Calculated properties

With PBEsol+SOC, we obtain for tantalum manganese silicide (Ta2Mn3Si) [R-3m, rhombohedral] a net spin moment of 0.49 Bohr magnetons per atom.

Calculations on TiWS2Te2 [P3m1] with r²SCAN+D3(BJ) yield a formation energy of -0.76 eV atom⁻¹.

With PET-OMAD-S (machine-learned potential), we obtain for thallium tin mercury telluride (Tl2SnHg2Te4) [C2/m, monoclinic] a formation energy of -0.18 eV atom⁻¹.

Calculations on Rb2HfCl2I4 [C2/m, monoclinic] with PBEsol (remark: doubtful) yield a directionally averaged hole effective mass (harmonic mean) of 1.166 m_e.

With PBEsol, we obtain for KRbCaZn2Se4 [Cm, monoclinic] a static dielectric constant ε_0 of 10.7.

With vdW-DF, we obtain for lanthanum osmium aluminum boride (LaOs2Al2B) [P4/mmm, tetragonal] a formation energy of -0.58 eV atom⁻¹.

Calculations on In2Ga3As2Sb3 [R3m, rhombohedral] with PBEsol (remark: without LO-TO splitting) yield a highest phonon wavenumber at q = 0 (without LO–TO splitting) of 245 cm-1.

With MACE-MPA-0 (machine-learned potential), we obtain for Y3TaS7 [Cmcm] a formation energy of -1.61 eV atom⁻¹.